When Ti$_2$Sn$_2$TeS$_3$Se$_4$ (P1, No. 1) is calculated with optB86b-vdW (remark: doubtful: it includes the strain energy of another functional's geometry), the energy of mixing from TiSnS2Se2 and TiSnTe2Se2 in the C2 structure is 3.206 meV/atom. When Ti$_2$Sn$_2$Te$_3$SSe$_4$ (P1, No. 1) is calculated with r²SCANh (remark: doubtful: it includes the strain energy of another functional's geometry), the energy of mixing from TiSnS2Se2 and TiSnTe2Se2 in the C2 structure is 3.882 meV/atom.